Calculated properties

Task: estimate the r2SCAN result for Ge(110) with a Sc3Si5 overlayer.
Answer: specific interfacial energy 0.0871 J m⁻²

Q: What does r2SCAN give for AuAl2 on AlSb(001)?
A: The specific interfacial energy is 0.848 J m⁻².

Task: estimate the r2SCAN result for Lu on InAlP2(110).
Answer: specific interfacial energy -2.06 J m⁻²

Q: What does r2SCAN give for InAlP2(110) with a HfB2 overlayer?
A: The specific interfacial energy is 1.63 J m⁻².

Q: What does r2SCAN give for CdTe(001) with a Pb overlayer?
A: The specific interfacial energy is 0.298 J m⁻².

Task: estimate the r2SCAN result for TiGe2 on Ga2AsSb(110).
Answer: specific interfacial energy 0.808 J m⁻²

Task: estimate the r2SCAN result for Mg on ZnS(001).
Answer: specific interfacial energy -1.87 J m⁻²

Q: What does r2SCAN give for AlP(001) with a Re overlayer?
A: The specific interfacial energy is 1.41 J m⁻².

Task: estimate the r2SCAN result for ZrSi on GaAs(001).
Answer: specific interfacial energy 0.611 J m⁻²

Task: estimate the r2SCAN result for AlGaAs2(110) with a PtGe overlayer.
Answer: specific interfacial energy 0.781 J m⁻²

Q: What does r2SCAN give for In2AsP(110) with an AuAl2 overlayer?
A: The specific interfacial energy is 0.632 J m⁻².

Q: What does r2SCAN give for Ga2AsP(110) with a Ca overlayer?
A: The specific interfacial energy is -3.05 J m⁻².

Q: What does r2SCAN give for La on InGaP2(110)?
A: The specific interfacial energy is -3.36 J m⁻².

Q: What does r2SCAN give for CoSi2 on AlP(001)?
A: The specific interfacial energy is 1.32 J m⁻².

Q: What does r2SCAN give for GdSi on CdZnTe2(001)?
A: The specific interfacial energy is -0.431 J m⁻².

Task: estimate the r2SCAN result for AlSb(110) with a NiSi overlayer.
Answer: specific interfacial energy 0.926 J m⁻²